Crystal; Space group; Case; Method; Result
Ti2VSi3; Amm2; (010) surface, 3.7 Å film; DFT-PBEsol; "nearest-neighbor distance averaged over all atoms 2.543 Å; distance between the top and bottom atomic planes of the slab 2.137 Å; minimum interatomic distance 2.524 Å"
(1 1 0)-oriented VCr3 surface; Cmcm; 9.3 Å film; DFT (r2SCAN); "nearest-neighbor distance averaged over all atoms 2.341 Å; distance between the top and bottom atomic planes of the slab 7.958 Å; minimum interatomic distance 2.211 Å"
ZrPtSSe3; Cm; nanosheet, 1 layer; HSE06+D3; "nearest-neighbor distance averaged over all atoms 2.488 Å; out-of-plane distance between the outermost atoms 3.236 Å; a-axis lattice constant 3.679 Å; unit-cell edge length b 6.098 Å"
(1 1 0)-oriented Co2Pt surface; I4/mmm; 7.4 Å film; DFT-PBEsol; "nearest-neighbor distance averaged over all atoms 2.398 Å; distance between the top and bottom atomic planes of the slab 5.658 Å; minimum interatomic distance 2.304 Å"
(0 0 1)-oriented GdLuO3 surface; Pnma; 11.2 Å film; DFT-PBEsol; "nearest-neighbor distance averaged over all atoms 2.170 Å; distance between the top and bottom atomic planes of the slab 9.897 Å; minimum interatomic distance 2.076 Å"
RbAgS3; C2/c; (001) surface, 14.0 Å film; hybrid DFT (HSE06); "nearest-neighbor distance averaged over all atoms 2.386 Å; distance between the top and bottom atomic planes of the slab 13.39 Å; minimum interatomic distance 2.070 Å"
(0 1 0)-oriented Mg2ZrO4 surface; C2/m; 8.3 Å film; hybrid DFT (HSE06); "nearest-neighbor distance averaged over all atoms 1.941 Å; distance between the top and bottom atomic planes of the slab 6.953 Å; minimum interatomic distance 1.878 Å"
(1 0 1)-oriented Ag9Cu surface; P4/m; 6.8 Å film; DFT (r2SCAN); "nearest-neighbor distance averaged over all atoms 2.753 Å; distance between the top and bottom atomic planes of the slab 5.907 Å; minimum interatomic distance 2.699 Å"
Ta9Nb2; C2/m; (100) surface, 7.7 Å film; DFT (r2SCAN); "nearest-neighbor distance averaged over all atoms 2.709 Å; distance between the top and bottom atomic planes of the slab 6.398 Å; minimum interatomic distance 2.616 Å"
(1 1 0)-oriented Sc5Si2Te2 surface; Cmce; 12.9 Å film; DFT (r2SCAN); "nearest-neighbor distance averaged over all atoms 2.751 Å; distance between the top and bottom atomic planes of the slab 12.51 Å; minimum interatomic distance 2.604 Å"
(11-20)-oriented ScTaN2 surface; P63/mmc; 7.6 Å film; DFT (r2SCAN); "nearest-neighbor distance averaged over all atoms 2.096 Å; distance between the top and bottom atomic planes of the slab 6.247 Å; minimum interatomic distance 1.959 Å"
(1 1 0)-oriented ZrAg5 surface; P4/mmm; 4.1 Å film; DFT (r2SCAN); "nearest-neighbor distance averaged over all atoms 2.850 Å; distance between the top and bottom atomic planes of the slab 2.146 Å; minimum interatomic distance 2.823 Å"